{"compound": "ZrTaNb4N6", "space_group": "P3m1", "system": "substitutional Sb impurity at the Nb site (site 4 of 4), 1 in every 16 substituted", "method": "HSE06", "substitution energy [eV]": 7.09}
{"compound": "L12 VCo3", "system": "substitutional Zn impurity at the vanadium site, 1 in every 8 substituted", "method": "PBEsol", "substitution energy [eV]": 1.42}
{"compound": "CoPt3", "space_group": "Pm-3m", "system": "substitutional Ni impurity at the Co site, 1 in every 8 substituted", "method": "MACE-MPA-0 (machine-learned potential)", "substitution energy [eV]": -0.05}
{"compound": "LaTiAlGe2", "space_group": "I-4m2", "system": "W substituting for Ti, 1 in 5", "method": "HSE06", "substitution energy [eV]": 1.97}
{"compound": "CuPt-ordered In2PAs", "system": "substitutional Ga impurity at the In site (next to 3 As and 1 P), 1 in every 14 substituted", "method": "PBEsol", "substitution energy [eV]": -0.29}
{"compound": "PdAu6Sn", "space_group": "P-6m2", "system": "substitutional Sb impurity at the Sn site, 1 in every 6 substituted", "method": "PET-MAD-S 1.6 (machine-learned potential)", "substitution energy [eV]": 0.51}
{"compound": "YRh7", "space_group": "Fm-3m", "system": "substitutional Pd impurity at the Rh site (next to 12 Rh), 1 in every 28 substituted", "method": "revTPSS", "substitution energy [eV]": 0.27}
{"compound": "Ba4P2S", "space_group": "I41/amd", "system": "substitutional N impurity at the P site, 1 in every 8 substituted", "method": "HSE06", "remark": "doubtful: it includes the strain energy of another functional's geometry", "substitution energy [eV]": 2.33}
{"compound": "MoSTe", "space_group": "P3m1", "system": "substitutional Se impurity at the S site (site 1 of 3), 1 in every 12 substituted", "method": "optB88-vdW", "remark": "doubtful: it includes the strain energy of another functional's geometry", "substitution energy [eV]": 0.52}
{"compound": "vacancy-ordered double perovskite cesium hexabromotellurate", "system": "substitutional I impurity at the Br site, 1 in every 24 substituted", "method": "r2SCAN", "substitution energy [eV]": 0.45}
{"compound": "Au3Ag7", "space_group": "P-1", "system": "substitutional In impurity at the Au site (next to 10 Ag and 2 Au), 1 in every 9 substituted", "method": "r2SCAN", "remark": "doubtful", "substitution energy [eV]": 0.02}
{"compound": "Ag3Cu4", "space_group": "R3", "system": "substitutional Pd impurity at the Cu site (site 1 of 2), 1 in every 16 substituted", "method": "r2SCAN", "substitution energy [eV]": -0.50}